Computed values

Q: What does r²SCAN+SOC give for a neutral Pt vacancy (VPt) (site 1 of 4) in tetragonal Sc2Pt9Zn (#123) (24 atoms per supercell, pure elements as reference) (remark: doubtful: it includes the strain energy of another functional's geometry)?
A: The energy of formation is 1.7 eV.

Q: What does DFT-r2SCAN give for a neutral Se vacancy (VSe) (next to 4 Hg) in monoclinic Hg3Zn3S4Se2 (#8) (36 atoms per supercell, pure elements as reference) (remark: doubtful: it includes the strain energy of another functional's geometry)?
A: The energy of formation is 0.6 eV.

Q: What does r²SCAN+rVV10 give for a neutral interstitial H atom (H_{i}) in monoclinic LiOsCl6 (#12) (32 atoms per supercell, pure elements as reference)?
A: The energy of formation is -0.2 eV.

Task: estimate the BEEF-vdW result for a neutral Fe vacancy (VFe) (site 2 of 4) in monoclinic Hf3MoFe8 (#8) (36 atoms per supercell, pure elements as reference) (remark: doubtful: it includes the strain energy of another functional's geometry).
Answer: energy of formation 2.5 eV

Task: estimate the TM result for neutral Nb on the Rh site (NbRh) in orthorhombic NbRhSi (#62) (24 atoms per supercell, pure elements as reference) (remark: doubtful: it includes the strain energy of another functional's geometry).
Answer: energy of formation 2.0 eV

Task: estimate the DFT-HSE06 result for a neutral Cu interstitial in TlGeSbBr6 (P312) (27-atom cell, from the pure elements) (remark: doubtful: it includes the strain energy of another functional's geometry).
Answer: energy of formation 2.1 eV

Task: estimate the DFT-PBEsol result for a neutral Co vacancy (VCo) in hexagonal CaCo3B2 (#191) (36 atoms per supercell, pure elements as reference).
Answer: energy of formation 2.3 eV

Task: estimate the PET-OMAD-S (machine-learned potential) result for a neutral Sr vacancy (VSr) in rhombohedral Ba2SrZn2Ga2 (#166) (28 atoms per supercell, pure elements as reference).
Answer: energy of formation 2.8 eV

Task: estimate the MACE-MPA-0 (machine-learned potential) result for a neutral Rh vacancy (VRh) in tetragonal Ti4RhPd (#123) (54 atoms per supercell, pure elements as reference).
Answer: energy of formation 2.6 eV

Q: What does PET-OMat-S (machine-learned potential) give for a neutral Zr vacancy (VZr) (site 1 of 3) in rhombohedral Zr2S3 (#148) (supercell size: 40 atoms, chemical potential limit: Zr-rich)?
A: The energy of formation is 2.0 eV.

Task: estimate the HSE06+D3(BJ) result for a neutral Ga vacancy (site 6 of 8) in Ga8TeSe6S (P3m1) (48-atom cell, from the pure elements) (remark: doubtful: it includes the strain energy of another functional's geometry).
Answer: energy of formation 1.8 eV

Q: What does DFT-HSE06 give for neutral vanadium on the W site in cubic V3W (#225) (supercell size: 32 atoms, chemical potential limit: W-rich) (remark: doubtful: it includes the strain energy of another functional's geometry)?
A: The energy of formation is 0.2 eV.

Q: What does DFT-HSE06 give for a neutral F vacancy (VF) (2-fold site) in tetragonal CsSrF3 (#127) (30 atoms per supercell, pure elements as reference) (remark: doubtful: it includes the strain energy of another functional's geometry)?
A: The energy of formation is 6.4 eV.

Task: estimate the rev-vdW-DF2 result for a neutral interstitial B atom (B_{i}) in tetragonal Mg2Au9Zn (#123) (24 atoms per supercell, pure elements as reference) (remark: doubtful: it includes the strain energy of another functional's geometry).
Answer: energy of formation 2.0 eV

Q: What does r²SCAN+rVV10 give for neutral Te on the Ti site (TeTi) in rhombohedral Na2TiTeO6 (#148) (40 atoms per supercell, pure elements as reference)?
A: The energy of formation is 8.5 eV.

Task: estimate the r²SCAN+SOC result for neutral Ca on the Pt site (CaPt) (site 1 of 3) in tetragonal Ca2Pt4Al3Si (#115) (30 atoms per supercell, pure elements as reference) (remark: doubtful: it includes the strain energy of another functional's geometry).
Answer: energy of formation 3.1 eV

Q: What does vdW-DF-cx give for a neutral Sn vacancy (VSn) (site 2 of 3) in trigonal ScRu3Sn2 (#164) (36 atoms per supercell, pure elements as reference) (remark: doubtful: it includes the strain energy of another functional's geometry)?
A: The energy of formation is 3.8 eV.

Q: What does PET-OMat-S (machine-learned potential) give for a neutral P vacancy in HfNiP (Pnma) (24-atom cell, from the pure elements)?
A: The energy of formation is 3.3 eV.

Q: What does DFT-PBEsol give for a neutral O vacancy (VO) (2-fold site) in monoclinic MgC2O4 (#14) (28 atoms per supercell, pure elements as reference)?
A: The energy of formation is 5.0 eV.

Task: estimate the BEEF-vdW result for a neutral Hf vacancy (VHf) (14-fold site) in tetragonal Hf2Zr2O (#123) (40 atoms per supercell, pure elements as reference) (remark: doubtful: it includes the strain energy of another functional's geometry).
Answer: energy of formation 2.3 eV

Task: estimate the DFT-PBEsol result for a neutral F vacancy (VF) in tetragonal K4H3F (#139) (32 atoms per supercell, pure elements as reference).
Answer: energy of formation 6.1 eV

Task: estimate the r²SCAN+rVV10 result for a neutral interstitial C atom (C_{i}) in tetragonal Fe2Ge3 (#116) (supercell size: 40 atoms, chemical potential limit: Ge-rich) (remark: doubtful: it includes the strain energy of another functional's geometry).
Answer: energy of formation 2.7 eV

Task: estimate the DFT-r2SCAN result for a neutral Ge vacancy (VGe) in hexagonal SrRh6Ge3Si (#187) (33 atoms per supercell, pure elements as reference).
Answer: energy of formation 3.5 eV

Task: estimate the DFT (LDA) result for neutral Pd on the Sn site (PdSn) in orthorhombic Pd8AuSn2 (#71) (33 atoms per supercell, pure elements as reference) (remark: doubtful: it includes the strain energy of another functional's geometry).
Answer: energy of formation 2.8 eV